[r²SCAN, for its lowest face] Ti8C7 (Fm-3m, No. 225): surface energy = 1.85 J m⁻², WF = 4.11 eV